Calculated properties

CuSeO3 (Pbca) | HSE06 | calculated bandgap energy 3.46 eV [measured: CuSeO3 (phase not stated): band gap 3.9 eV]
KZnSbS3 (P21/m) | HSE06 | calculated bandgap energy 2.59 eV
WPd2Pt (P4mm) | r²SCAN | calculated bandgap energy 0.00 eV
tetragonal Ca2ZnBiN (P4/mmm) | HSE06 | calculated bandgap energy 0.00 eV
Fr2NaLaCl6 (Fm-3m) | HSE06 | calculated bandgap energy 6.49 eV
monoclinic KV2SbO8 (C2/m) | HSE06 | calculated bandgap energy 4.34 eV
Gd2SiO4Te (Pbcm) | r²SCAN | calculated bandgap energy 1.73 eV
orthorhombic SrMnO2Cl (Cmcm) | HSE06 | calculated bandgap energy 4.93 eV